* bare RuAl(110), Ru atom (bonded to 6 C, and to Al of the surface) of intact adsorbed (benzene)(1,3-cyclohexadiene)ruthenium, coverage 1.00 per nm²: r2SCAN ΔSCF on r2SCAN+rVV10 geometries (remark: not checked against measurements; partly dissociated, with a bond stretched by over 18%; at best metastable, as a reacted form is lower; less sure for a transition metal in a compound) core-level Ru 3d5/2 binding-energy shift (relative to Ru bonded to 10 C in gaseous Ru(C6H6)(chd), after adding the adsorbate-free surface's work function) -0.50 eV, initial-state part of the Ru 3d5/2 shift (relative to Ru bonded to 10 C in gaseous Ru(C6H6)(chd), after adding the adsorbate-free surface's work function) 1.97 eV, final-state (screening) part of the Ru 3d5/2 shift (relative to Ru bonded to 10 C in gaseous Ru(C6H6)(chd), after adding the adsorbate-free surface's work function) -2.47 eV